Computed values

[r2SCAN+U] MoO2 (#62): G = 78 GPa, modulus of elasticity = 205 GPa
[r²SCAN] BiLa (#225): G = 30.2 GPa, modulus of elasticity = 76 GPa
[r²SCAN] ZnLiNaS2 (#156): G = 27 GPa, modulus of elasticity = 68 GPa
[r²SCAN] Lu2Co3Al (R-3m): G = 48 GPa, modulus of elasticity = 125 GPa
[r²SCAN] K2SiAs2 (#72): G = 12 GPa, modulus of elasticity = 31 GPa
[r²SCAN] Al2Co3Sc (#164): G = 96 GPa, modulus of elasticity = 231 GPa
[r2SCAN+U+rVV10] W2Y2O7 (#12): G = 96 GPa, modulus of elasticity = 248 GPa
[r²SCAN] Co5LiS8 (#216): G = 40 GPa, modulus of elasticity = 106 GPa
[r²SCAN] Ga2Ag4Ca (#139): G = 20 GPa, modulus of elasticity = 56 GPa
[r2SCAN+rVV10] ZnGeAsP (#24): G = 49 GPa, modulus of elasticity = 123 GPa
[r²SCAN] Zn6Nb (#225): G = 43.9 GPa, modulus of elasticity = 113 GPa
[r²SCAN] Ti5N2 (#15): G = 97 GPa, modulus of elasticity = 247 GPa